Relaxed structures from a DFT study of Ni on Si's site near the interface of pseudomorphic Si0.75Ge0.25 on Si(001)

They can include metastable forms and reference structures, such as a clean host or a free molecule. Learned potentials proposed many of the starting structures, and made any amorphous part.

A periodic cell (Ge30NiSi209, charge -1, net moment 1 μB), relaxed in r2SCAN:
240
Lattice="12.174 0 0 0 12.174 0 0 0 32.9198" pbc="T T T"
Si 7.911 0.607 0.691
Si 11.561 1.862 0.696
Si 3.034 3.041 0.714
Si 6.677 4.295 0.694
Ge 10.341 5.485 0.717
Si 1.826 6.693 0.714
Si 5.465 7.934 0.711
Ge 9.118 9.143 0.717
Ge 0.625 10.317 0.696
Si 4.264 11.574 0.719
Ge 0.008 0.036 2.092
Si 3.653 1.227 2.084
Ge 7.306 2.454 2.085
Si 10.967 3.645 2.107
Si 2.405 4.861 2.067
Si 6.101 6.119 2.06
Si 9.747 7.32 2.123
Si 1.226 8.491 2.114
Si 4.849 9.75 2.092
Si 8.467 10.989 2.09
Ge 4.243 5.514 3.446
Si 7.904 6.728 3.441
Si 1.856 0.627 3.473
Si 5.462 1.816 3.463
Si 9.158 3.049 3.475
Si 0.599 4.291 3.466
Si 11.574 7.911 3.481
Si 3.032 9.153 3.474
Si 6.661 10.372 3.463
Ge 10.299 11.584 3.498
Si 6.079 0.025 4.841
Si 3.606 7.339 4.85
Si 7.284 8.537 4.792
Si 10.965 9.73 4.833
Si 2.455 10.995 4.833
Si 9.714 1.265 4.89
Ge 1.201 2.452 4.877
Ge 4.864 3.645 4.882
Ge 8.526 4.897 4.853
Si 0 6.096 4.862
Si 7.879 0.673 6.218
Si 1.813 6.711 6.235
Ge 5.472 7.91 6.213
Ge 9.12 9.11 6.2
Ge 0.604 10.397 6.232
Si 4.252 11.643 6.205
Si 11.52 1.847 6.275
Si 3.022 3.075 6.288
Si 6.701 4.279 6.266
Si 10.374 5.485 6.252
Si 3.647 1.253 7.627
Si 7.296 2.468 7.625
Si 10.938 3.67 7.643
Si 2.419 4.903 7.63
Si 6.072 6.077 7.63
Si 9.708 7.276 7.606
Si 1.198 8.534 7.591
Ge 4.873 9.818 7.604
Ge 8.53 11.014 7.605
Si 12.158 0.058 7.659
Si 1.821 0.672 9
Si 5.468 1.893 8.984
Si 9.107 3.063 9.016
Si 0.594 4.288 8.997
Si 4.251 5.475 8.995
Si 7.902 6.675 8.973
Ge 11.529 7.95 8.991
Ge 2.997 9.189 9.006
Si 6.708 10.4 8.994
Si 10.349 11.612 9.036
Ge 7.322 8.546 10.349
Ge 6.112 0.068 10.377
Si 9.708 1.247 10.398
Si 1.246 2.496 10.377
Si 4.853 3.676 10.393
Si 8.458 4.877 10.376
Si 12.164 6.104 10.356
Ge 3.647 7.309 10.403
Si 10.93 9.791 10.41
Si 2.374 11.036 10.386
Ge 10.311 5.524 11.74
Si 7.916 0.678 11.824
Ge 11.586 1.822 11.759
Si 3.023 3.142 11.784
Si 6.64 4.343 11.781
Si 1.773 6.679 11.758
Si 5.517 7.912 11.769
Si 9.123 9.179 11.791
Si 0.589 10.372 11.755
Ge 4.219 11.656 11.774
Si 1.228 8.537 13.081
Ge 4.868 9.754 13.148
Si 3.6 1.323 13.165
Si 7.278 2.535 13.151
Ge 10.976 3.685 13.193
Si 2.544 4.982 13.18
Si 5.938 6.109 13.196
Si 9.67 7.339 13.153
Si 8.504 10.996 13.166
Si 0.01 12.147 13.167
Ni 3.833 6.756 13.799
Si 1.862 0.501 14.522
Si 9.087 3.106 14.541
Si 0.725 4.257 14.492
Si 7.831 6.716 14.5
Ge 11.567 7.919 14.499
Si 3.084 8.883 14.48
Si 10.35 11.556 14.519
Ge 5.383 2.102 14.587
Si 6.685 10.425 14.561
Si 6.035 0.108 15.907
Ge 9.715 1.233 15.903
Ge 1.265 2.385 15.91
Si 8.487 4.918 15.913
Ge 0.054 6.035 15.925
Si 3.934 6.494 15.94
Si 7.283 8.54 15.897
Si 10.952 9.748 15.909
Si 2.486 10.779 15.853
Si 4.754 4.036 16.094
Si 5.495 7.774 17.244
Si 0.64 10.298 17.247
Si 4.257 11.503 17.245
Si 7.874 0.593 17.293
Si 11.576 1.809 17.297
Si 6.718 4.272 17.346
Si 10.337 5.452 17.277
Si 1.95 6.574 17.281
Si 9.126 9.109 17.259
Si 3.069 3.019 17.363
Si 3.661 1.145 18.645
Si 9.756 7.287 18.634
Si 1.285 8.455 18.588
Si 4.87 9.649 18.58
Si 8.515 10.927 18.627
Si 0.021 12.131 18.621
Si 7.31 2.413 18.662
Si 10.952 3.63 18.653
Si 2.408 4.801 18.737
Si 6.159 6.077 18.724
Si 1.827 0.573 20.006
Si 5.481 1.784 20.007
Si 9.138 3.011 20.02
Si 4.281 5.448 20.025
Si 11.61 7.876 19.964
Si 3.062 9.099 19.988
Si 6.689 10.289 19.97
Si 10.357 11.531 19.98
Si 0.578 4.221 20.06
Si 7.971 6.684 20.058
Si 10.98 9.704 21.337
Si 6.094 12.123 21.348
Si 9.755 1.177 21.362
Si 1.213 2.389 21.384
Si 4.879 3.615 21.375
Si 8.548 4.837 21.391
Si 12.171 6.071 21.382
Si 3.664 7.281 21.369
Si 7.322 8.509 21.382
Si 2.445 10.921 21.359
Si 7.921 0.569 22.713
Si 11.567 1.787 22.742
Si 3.046 3.017 22.73
Si 6.706 4.231 22.732
Si 1.833 6.678 22.729
Si 5.489 7.892 22.73
Si 9.156 9.115 22.724
Si 0.616 10.32 22.719
Si 4.268 11.538 22.72
Si 10.36 5.457 22.752
Si 3.66 1.191 24.086
Si 7.315 2.4 24.081
Si 10.97 3.625 24.098
Si 2.439 4.848 24.087
Si 6.093 6.063 24.088
Si 9.742 7.288 24.096
Si 1.221 8.502 24.09
Si 4.877 9.718 24.089
Si 8.54 10.935 24.091
Si 0.007 12.14 24.096
Si 1.833 0.59 25.45
Si 5.486 1.805 25.444
Si 9.135 3.02 25.449
Si 4.264 5.461 25.447
Si 3.047 9.117 25.448
Si 6.705 10.33 25.446
Si 0.618 4.243 25.456
Si 7.915 6.68 25.453
Si 11.569 7.898 25.455
Si 10.355 11.548 25.46
Si 9.746 1.204 26.819
Si 1.226 2.419 26.814
Si 4.875 3.634 26.805
Si 8.523 4.85 26.809
Si 0.002 6.072 26.814
Si 3.654 7.29 26.806
Si 7.308 8.507 26.812
Si 10.96 9.723 26.819
Si 2.441 10.943 26.812
Si 6.093 12.157 26.809
Si 7.913 0.599 28.173
Si 11.572 1.822 28.177
Si 3.052 3.035 28.171
Si 6.694 4.248 28.171
Si 10.346 5.464 28.171
Si 1.829 6.69 28.17
Si 5.478 7.902 28.166
Si 9.13 9.122 28.176
Si 0.614 10.341 28.173
Si 4.264 11.557 28.173
Si 3.656 1.213 29.536
Si 7.301 2.425 29.536
Si 10.959 3.647 29.541
Si 2.439 4.866 29.529
Si 6.08 6.077 29.529
Si 9.734 7.292 29.529
Si 1.223 8.518 29.533
Si 4.873 9.728 29.527
Si 8.522 10.952 29.537
Si 0.007 12.169 29.533
Si 1.829 0.609 30.897
Si 5.475 1.826 30.905
Si 9.124 3.039 30.896
Si 0.616 4.265 30.894
Si 4.256 5.479 30.901
Si 7.901 6.695 30.887
Si 11.563 7.907 30.881
Si 3.053 9.125 30.893
Si 6.69 10.348 30.893
Si 10.351 11.573 30.89
Si 8.494 4.868 32.242
Si 0.019 6.1 32.249
Si 7.274 8.516 32.247
Si 10.952 9.737 32.225
Si 2.47 10.962 32.245
Si 9.741 1.22 32.263
Si 1.219 2.44 32.258
Si 4.856 3.655 32.267
Si 3.648 7.305 32.27
Si 6.084 12.172 32.263

A periodic cell (Ge30NiSi209, charge -4), relaxed in r2SCAN:
240
Lattice="12.174 0 0 0 12.174 0 0 0 32.9198" pbc="T T T"
Si 7.914 0.601 0.689
Si 11.562 1.859 0.695
Si 3.037 3.035 0.714
Si 6.677 4.289 0.693
Ge 10.341 5.477 0.72
Si 1.826 6.686 0.714
Si 5.468 7.927 0.71
Ge 9.118 9.136 0.716
Ge 0.627 10.31 0.693
Si 4.267 11.568 0.716
Ge 0.01 0.029 2.091
Si 3.659 1.217 2.082
Ge 7.309 2.445 2.087
Si 10.966 3.634 2.113
Si 2.403 4.851 2.067
Si 6.101 6.109 2.06
Si 9.744 7.311 2.127
Si 1.225 8.48 2.115
Si 4.85 9.74 2.089
Si 8.469 10.979 2.091
Ge 4.245 5.498 3.446
Si 7.904 6.712 3.444
Si 1.866 0.61 3.468
Si 5.467 1.8 3.466
Si 9.161 3.03 3.484
Si 0.601 4.278 3.467
Si 11.574 7.896 3.484
Si 3.035 9.136 3.472
Si 6.664 10.355 3.462
Ge 10.303 11.569 3.5
Si 6.084 0.003 4.843
Si 3.606 7.321 4.85
Si 7.284 8.521 4.792
Si 10.968 9.712 4.836
Si 2.462 10.974 4.829
Si 9.717 1.24 4.9
Ge 1.212 2.432 4.87
Ge 4.866 3.626 4.885
Ge 8.526 4.878 4.861
Si 12.173 6.079 4.864
Si 7.884 0.635 6.232
Si 1.817 6.685 6.235
Ge 5.475 7.886 6.216
Ge 9.121 9.09 6.202
Ge 0.617 10.369 6.231
Si 4.257 11.615 6.205
Si 11.539 1.819 6.27
Si 3.028 3.049 6.293
Si 6.703 4.252 6.276
Si 10.376 5.467 6.26
Si 3.652 1.22 7.626
Si 7.3 2.432 7.628
Si 10.965 3.642 7.63
Si 2.425 4.878 7.631
Si 6.073 6.052 7.636
Si 9.7 7.259 7.613
Si 1.205 8.504 7.595
Ge 4.877 9.79 7.61
Ge 8.526 10.972 7.636
Si 0 0.027 7.657
Si 1.831 0.638 9.007
Si 5.471 1.844 8.988
Si 9.14 3.02 8.986
Si 0.607 4.266 9.005
Si 4.256 5.444 9
Si 7.898 6.65 8.984
Ge 11.529 7.928 8.988
Ge 3.005 9.15 9.015
Si 6.7 10.338 9.03
Si 10.373 11.575 9.038
Si 8.503 4.829 10.332
Ge 6.107 0.017 10.397
Si 9.737 1.216 10.382
Si 1.274 2.471 10.38
Si 4.868 3.634 10.385
Si 12.165 6.089 10.356
Ge 3.644 7.272 10.419
Ge 7.273 8.473 10.418
Si 10.939 9.758 10.425
Si 2.38 10.995 10.395
Si 6.719 4.242 11.716
Ge 10.313 5.506 11.734
Si 7.953 0.621 11.799
Ge 11.601 1.817 11.756
Si 3.045 3.137 11.795
Si 1.756 6.681 11.752
Si 9.118 9.14 11.79
Si 0.6 10.346 11.783
Ge 4.218 11.578 11.81
Si 5.477 7.766 11.861
Si 7.33 2.454 13.123
Si 1.231 8.52 13.123
Si 3.634 1.295 13.162
Ge 11.003 3.688 13.196
Si 2.592 5.041 13.157
Si 5.952 5.862 13.207
Si 9.653 7.312 13.157
Ge 4.851 9.656 13.202
Si 8.518 10.956 13.161
Si 0.019 12.149 13.17
Si 1.848 0.593 14.52
Si 9.11 3.086 14.528
Si 0.752 4.332 14.477
Ni 4.247 5.486 14.538
Si 7.816 6.637 14.493
Ge 11.535 7.935 14.502
Si 10.353 11.557 14.513
Ge 5.482 1.925 14.57
Si 3.007 9.021 14.598
Si 6.71 10.342 14.554
Ge 9.734 1.233 15.901
Ge 1.282 2.477 15.893
Si 4.954 3.901 15.877
Si 8.513 4.887 15.914
Ge 0.035 6.079 15.932
Si 3.595 7.109 15.879
Si 7.266 8.475 15.885
Si 10.933 9.764 15.915
Si 2.437 10.928 15.88
Si 6.081 12.172 15.901
Si 3.161 3.123 17.243
Si 5.409 7.873 17.225
Si 9.099 9.111 17.249
Si 7.887 0.594 17.288
Si 11.594 1.858 17.281
Si 6.734 4.245 17.318
Si 10.335 5.47 17.276
Si 1.839 6.749 17.344
Si 0.603 10.367 17.262
Si 4.254 11.559 17.258
Si 0.007 0.018 18.628
Si 3.671 1.245 18.601
Si 10.959 3.66 18.648
Si 2.444 4.881 18.644
Si 6.096 6.098 18.629
Si 9.737 7.306 18.63
Si 4.867 9.721 18.608
Si 8.513 10.938 18.628
Si 7.33 2.422 18.664
Si 1.194 8.56 18.666
Si 1.847 0.626 19.978
Si 5.484 1.824 19.998
Si 9.148 3.033 20.019
Si 0.62 4.268 20
Si 4.273 5.488 19.999
Si 7.911 6.707 19.997
Si 11.549 7.93 20.009
Si 3.047 9.148 19.997
Si 6.682 10.343 19.988
Si 10.349 11.566 19.984
Si 9.752 1.208 21.369
Si 1.223 2.437 21.356
Si 4.875 3.656 21.356
Si 8.524 4.874 21.356
Si 0.001 6.096 21.356
Si 3.654 7.314 21.356
Si 7.304 8.529 21.361
Si 10.946 9.751 21.367
Si 2.444 10.974 21.354
Si 6.09 12.172 21.357
Si 7.916 0.609 22.721
Si 11.578 1.821 22.724
Si 3.048 3.049 22.717
Si 6.7 4.264 22.719
Si 10.351 5.483 22.718
Si 1.829 6.704 22.717
Si 5.478 7.92 22.721
Si 9.124 9.144 22.728
Si 0.614 10.357 22.714
Si 4.266 11.574 22.723
Si 0.007 0 24.088
Si 3.656 1.224 24.082
Si 7.308 2.437 24.08
Si 10.96 3.653 24.079
Si 2.436 4.874 24.077
Si 6.088 6.091 24.079
Si 9.739 7.309 24.08
Si 1.218 8.529 24.078
Si 4.87 9.744 24.082
Si 8.519 10.963 24.093
Si 1.832 0.614 25.447
Si 5.482 1.831 25.443
Si 9.134 3.045 25.442
Si 0.611 4.266 25.442
Si 4.262 5.482 25.44
Si 7.915 6.698 25.443
Si 11.566 7.919 25.442
Si 3.044 9.137 25.442
Si 6.693 10.352 25.449
Si 10.351 11.571 25.448
Si 6.085 0.004 26.808
Si 9.741 1.222 26.809
Si 1.219 2.441 26.806
Si 4.87 3.655 26.803
Si 8.521 4.869 26.803
Si -0.001 6.091 26.803
Si 3.651 7.308 26.801
Si 7.306 8.523 26.806
Si 10.957 9.742 26.807
Si 2.437 10.961 26.807
Si 7.912 0.612 28.167
Si 11.568 1.834 28.169
Si 3.046 3.05 28.166
Si 6.694 4.261 28.167
Si 10.346 5.478 28.164
Si 1.827 6.702 28.164
Si 5.478 7.912 28.163
Si 9.131 9.135 28.169
Si 0.611 10.353 28.166
Si 4.259 11.57 28.172
Si 0.003 0.006 29.528
Si 3.651 1.224 29.533
Si 7.298 2.434 29.532
Si 10.955 3.657 29.537
Si 2.436 4.876 29.527
Si 6.078 6.085 29.527
Si 9.733 7.302 29.524
Si 1.219 8.527 29.529
Si 4.871 9.737 29.523
Si 8.521 10.962 29.532
Si 1.827 0.614 30.895
Si 5.474 1.831 30.902
Si 9.124 3.044 30.893
Si 0.614 4.268 30.892
Si 4.256 5.482 30.899
Si 7.902 6.699 30.884
Si 11.563 7.909 30.879
Si 3.051 9.128 30.891
Si 6.691 10.352 30.889
Si 10.351 11.577 30.887
Si 8.492 4.868 32.24
Si 0.017 6.098 32.248
Si 7.273 8.516 32.243
Si 10.951 9.736 32.219
Si 2.47 10.963 32.241
Si 9.741 1.222 32.26
Si 1.218 2.441 32.256
Si 4.855 3.655 32.265
Si 3.646 7.305 32.269
Si 6.085 12.172 32.259

A periodic cell (Ge30NiSi209, charge -3, net moment 1 μB), relaxed in r2SCAN:
240
Lattice="12.174 0 0 0 12.174 0 0 0 32.9198" pbc="T T T"
Si 7.912 0.599 0.69
Si 11.56 1.855 0.696
Si 3.035 3.033 0.715
Si 6.676 4.287 0.693
Ge 10.34 5.475 0.718
Si 1.826 6.684 0.714
Si 5.466 7.926 0.71
Ge 9.118 9.135 0.717
Ge 0.625 10.309 0.695
Si 4.264 11.567 0.717
Ge 0.006 0.026 2.093
Si 3.654 1.216 2.086
Ge 7.304 2.443 2.087
Si 10.963 3.633 2.111
Si 2.401 4.85 2.068
Si 6.098 6.108 2.06
Si 9.742 7.308 2.124
Si 1.223 8.479 2.115
Si 4.848 9.74 2.09
Si 8.466 10.978 2.092
Ge 4.242 5.499 3.448
Si 7.901 6.712 3.443
Si 1.858 0.612 3.473
Si 5.463 1.801 3.468
Si 9.156 3.032 3.482
Si 0.596 4.277 3.468
Si 11.571 7.893 3.481
Si 3.032 9.138 3.474
Si 6.66 10.356 3.463
Ge 10.298 11.569 3.503
Si 6.079 0.006 4.846
Si 7.279 8.52 4.793
Si 10.96 9.707 4.834
Si 2.456 10.976 4.832
Si 9.711 1.245 4.899
Ge 1.201 2.434 4.878
Ge 4.86 3.627 4.887
Ge 8.52 4.879 4.86
Si 12.168 6.079 4.865
Si 3.602 7.322 4.851
Si 7.879 0.644 6.232
Si 1.811 6.686 6.236
Ge 5.469 7.888 6.218
Ge 9.114 9.088 6.204
Ge 0.607 10.365 6.226
Si 4.252 11.619 6.209
Si 11.522 1.826 6.279
Si 3.02 3.052 6.296
Si 6.697 4.257 6.276
Si 10.368 5.468 6.26
Si 12.159 0.022 7.648
Si 3.647 1.226 7.631
Si 7.292 2.441 7.633
Si 10.941 3.651 7.646
Si 2.417 4.88 7.636
Si 6.066 6.055 7.639
Si 9.693 7.257 7.617
Si 1.198 8.504 7.595
Ge 4.87 9.792 7.612
Ge 8.524 10.979 7.628
Si 1.817 0.626 8.991
Si 5.465 1.862 8.996
Si 9.11 3.039 9.013
Si 0.594 4.268 9.006
Si 4.248 5.449 9.005
Si 7.89 6.652 8.991
Ge 11.523 7.926 8.99
Ge 3 9.145 9.016
Si 6.699 10.355 9.019
Si 10.363 11.578 9.038
Ge 6.103 0.03 10.391
Si 9.719 1.218 10.383
Si 1.245 2.449 10.356
Si 4.853 3.648 10.403
Si 8.453 4.844 10.38
Si 12.161 6.091 10.364
Ge 3.646 7.274 10.427
Ge 7.285 8.498 10.399
Si 10.941 9.761 10.424
Si 2.375 10.994 10.389
Ge 10.303 5.508 11.739
Si 7.936 0.64 11.804
Ge 11.583 1.808 11.752
Si 3.009 3.09 11.763
Si 6.647 4.302 11.796
Si 1.763 6.665 11.759
Si 5.492 7.824 11.839
Si 9.123 9.151 11.79
Si 0.605 10.337 11.782
Ge 4.214 11.593 11.793
Si 7.293 2.471 13.135
Si 2.519 4.947 13.12
Si 1.252 8.511 13.124
Si 3.615 1.284 13.158
Ge 10.962 3.67 13.193
Si 9.671 7.325 13.159
Ge 4.865 9.696 13.184
Si 8.519 10.971 13.159
Si 0.014 12.141 13.165
Si 5.919 6.015 13.278
Si 1.84 0.576 14.519
Si 9.082 3.079 14.533
Si 0.708 4.284 14.468
Ni 4.189 5.366 14.52
Si 7.843 6.675 14.504
Ge 11.557 7.932 14.502
Si 10.355 11.554 14.515
Ge 5.458 1.898 14.572
Si 3.042 9.03 14.58
Si 6.721 10.349 14.554
Si 3.744 7.127 15.807
Ge 9.729 1.228 15.902
Ge 1.271 2.45 15.898
Si 4.903 3.823 15.927
Si 8.508 4.893 15.91
Ge 0.056 6.061 15.916
Si 7.308 8.502 15.899
Si 10.955 9.763 15.914
Si 2.449 10.918 15.878
Si 6.086 12.166 15.907
Si 5.46 7.893 17.237
Si 7.889 0.591 17.294
Si 11.589 1.838 17.286
Si 3.137 3.06 17.28
Si 6.724 4.244 17.308
Si 10.347 5.462 17.267
Si 1.927 6.703 17.259
Si 9.133 9.12 17.261
Si 0.625 10.35 17.261
Si 4.262 11.545 17.261
Si 3.669 1.206 18.628
Si 10.965 3.651 18.645
Si 2.46 4.865 18.635
Si 6.109 6.094 18.629
Si 9.756 7.297 18.626
Si 1.244 8.511 18.615
Si 4.884 9.719 18.619
Si 8.527 10.94 18.637
Si 0.017 12.172 18.631
Si 7.333 2.425 18.661
Si 1.845 0.601 19.995
Si 5.493 1.814 19.999
Si 9.155 3.025 20.017
Si 0.63 4.262 19.992
Si 4.284 5.477 19.995
Si 7.928 6.697 19.995
Si 11.588 7.908 19.981
Si 3.058 9.129 19.989
Si 6.698 10.338 19.995
Si 10.361 11.557 19.99
Si 9.763 1.201 21.37
Si 1.231 2.43 21.352
Si 4.884 3.647 21.355
Si 8.536 4.865 21.356
Si 0.014 6.085 21.353
Si 3.665 7.301 21.353
Si 7.317 8.518 21.36
Si 10.971 9.729 21.35
Si 2.447 10.948 21.358
Si 6.102 12.166 21.361
Si 7.928 0.6 22.723
Si 11.587 1.817 22.724
Si 3.056 3.04 22.715
Si 6.709 4.255 22.718
Si 10.361 5.475 22.716
Si 1.838 6.694 22.716
Si 5.488 7.909 22.718
Si 9.144 9.128 22.718
Si 0.62 10.34 22.718
Si 4.273 11.56 22.719
Si 3.662 1.213 24.079
Si 7.317 2.429 24.081
Si 10.968 3.647 24.079
Si 2.443 4.865 24.078
Si 6.096 6.081 24.079
Si 9.749 7.299 24.08
Si 1.225 8.515 24.082
Si 4.879 9.734 24.081
Si 8.534 10.95 24.086
Si 0.015 12.165 24.085
Si 1.838 0.605 25.445
Si 5.488 1.821 25.44
Si 9.141 3.039 25.442
Si 0.618 4.259 25.442
Si 4.269 5.474 25.44
Si 7.922 6.69 25.441
Si 11.572 7.909 25.444
Si 3.052 9.128 25.441
Si 6.704 10.342 25.444
Si 10.359 11.563 25.447
Si 9.747 1.215 26.808
Si 1.224 2.433 26.805
Si 4.875 3.647 26.801
Si 8.526 4.862 26.804
Si 0.004 6.082 26.806
Si 3.657 7.3 26.801
Si 7.312 8.515 26.804
Si 10.964 9.735 26.807
Si 2.443 10.953 26.806
Si 6.092 12.169 26.804
Si 7.915 0.606 28.166
Si 11.572 1.828 28.169
Si 3.051 3.043 28.166
Si 6.697 4.255 28.166
Si 10.35 5.471 28.166
Si 1.832 6.696 28.165
Si 5.483 7.906 28.162
Si 9.135 9.129 28.168
Si 0.616 10.347 28.166
Si 4.265 11.564 28.169
Si 0.007 -0.001 29.528
Si 3.655 1.218 29.532
Si 7.301 2.428 29.531
Si 10.958 3.65 29.538
Si 2.439 4.87 29.527
Si 6.081 6.079 29.526
Si 9.736 7.297 29.525
Si 1.223 8.521 29.529
Si 4.874 9.731 29.523
Si 8.523 10.956 29.531
Si 1.829 0.609 30.894
Si 5.475 1.826 30.902
Si 9.125 3.038 30.893
Si 0.616 4.264 30.893
Si 4.257 5.479 30.899
Si 7.904 6.695 30.884
Si 11.565 7.906 30.879
Si 3.054 9.124 30.89
Si 6.693 10.348 30.889
Si 10.352 11.572 30.887
Si 8.492 4.864 32.24
Si 0.017 6.095 32.248
Si 7.273 8.513 32.244
Si 10.951 9.733 32.222
Si 2.47 10.96 32.242
Si 9.74 1.217 32.261
Si 1.218 2.436 32.257
Si 4.855 3.651 32.266
Si 3.647 7.302 32.269
Si 6.084 12.169 32.26
